Simulation summary

- Zr4NbCN4 [No. 166], neutral antisite Nb on the Zr sublattice (next to 3 C and 3 N), 30-atom cell: r2SCAN meta-GGA average displacement of first-nearest-neighbor atoms away from the defect site -0.018 angstrom, max. displacement of host atoms 0.031 angstrom
- CoNiGe [No. 26], neutral antisite Ni on the Ge sublattice (next to 3 Co and 7 Ni), 24-atom cell: DFT (PBEsol) average displacement of first-nearest-neighbor atoms away from the defect site -0.010 angstrom, max. displacement of host atoms 0.135 angstrom